SnCaN2 (I-42d), neutral vacancy on the N sublattice, 32-site supercell, all Δμ = 0 relative to the elemental phases; r2SCAN+SOC (remark: doubtful: it includes the strain energy of another functional's geometry); formation energy E_f: 1.95 eV
BaCaZnIn (F-43m), neutral Ba-on-Ca antisite, 32-atom cell, from the pure elements; optB88-vdW (remark: doubtful: it includes the strain energy of another functional's geometry); formation energy E_f: 0.15 eV
Sc4SbS3 (P63/mmc), neutral vacancy on the Sc sublattice (next to 6 S), 48-site supercell, all Δμ = 0 relative to the elemental phases; r²SCAN; formation energy E_f: 1.17 eV
ZnB2CrO6 (R-3), neutral vacancy on the B sublattice, 40-site supercell, all Δμ = 0 relative to the elemental phases; r²SCAN; formation energy E_f: 6.53 eV
CrNi3Te4 (P-43m), neutral Cr vacancy, 32-atom cell, from the pure elements; PET-OMat-S (machine-learned potential); formation energy E_f: 1.02 eV
Al4GaAu3La2 (P-4m2), neutral vacancy on the Al sublattice (site 3 of 3), 30-site supercell, all Δμ = 0 relative to the elemental phases; HSE06 (remark: doubtful: it includes the strain energy of another functional's geometry); formation energy E_f: 1.77 eV
V6IrAl (Pm-3), neutral H interstitial, 32-atom cell, from the pure elements; WC (remark: doubtful: it includes the strain energy of another functional's geometry); formation energy E_f: -0.18 eV
Sc4YMgSe8 (R3m), neutral vacancy on the Se sublattice (next to 4 Sc), 28-site supercell, all Δμ = 0 relative to the elemental phases; optB88-vdW (remark: doubtful: it includes the strain energy of another functional's geometry); formation energy E_f: 4.49 eV
Y2ZrN3 (I4/mmm), neutral Zr vacancy, 30-atom cell, from the pure elements; GGA-PBEsol; formation energy E_f: 4.59 eV
Li3SrNb4O12 (Im-3), neutral Sr-on-Li antisite, 40-atom cell, from the pure elements; GGA-PBEsol; formation energy E_f: -0.68 eV
TiHfN (P3m1), neutral interstitial Ti, 27-site supercell, all Δμ = 0 relative to the elemental phases; r²SCAN; formation energy E_f: 3.85 eV
Ga2Zn2CaBa (P-3m1), neutral vacancy on the Ba sublattice, 24-site supercell, all Δμ = 0 relative to the elemental phases; GGA-PBEsol; formation energy E_f: 2.91 eV